Compound & System & Functional & Remark & Result \\
\hline
amorphous InGaZnO4 with 6.9 OH per nm² & Cl atom (bonded to Ta; Cl-Ta 2.35 Å) of intact adsorbed TaCl5, coverage 0.86 per nm² & r²SCAN ΔSCF on r²SCAN+rVV10 geometries & not checked against measurements; one small patch, and a learned potential made the glass; the surface is metastable, as it has a lower form; at best metastable, as a reacted form is lower; a bond of the surface opens & E$_B$(Cl 2p3/2) − E$_B$(Cl 2p3/2 of gaseous TaCl$_5$, site bonded to Ta at 2.27 Å) -3.27 eV; initial-state part of the Cl 2p3/2 shift (relative to Cl bonded to Ta in gaseous TaCl5, 2.27 Å from its heavy neighbour) -2.32 eV; final-state (screening) part of the Cl 2p3/2 shift (relative to Cl bonded to Ta in gaseous TaCl5, 2.27 Å from its heavy neighbour) -0.95 eV \\
α-cristobalite SiO$_2$(101) surface with 4.9 single silanol groups per nm² & Cl atom (in Cl2HHfS; bonded to Hf; one of 2 alike) of the adsorbed product of the step O-HfCl3* + H2S → O-HfCl2(SH)* + HCl (earlier: HfCl4 binds at O-H and loses Cl as HCl), coverage 0.61 × 10¹⁴ cm⁻² & r²SCAN ΔSCF on r²SCAN+rVV10 geometries & not checked against measurements; the product may have lower forms & Cl 2p3/2 BE shift (reference: Cl attached to Hf in HfCl$_4$ vapor) -1.51 eV; initial-state part of BE(Cl 2p3/2) − BE(2p3/2 of Hf-bonded Cl in HfCl$_4$ gas) -0.87 eV; final-state effect on the Cl 2p3/2 core-electron binding energy shift from Cl bonded to Hf in gaseous HfCl$_4$ -0.64 eV \\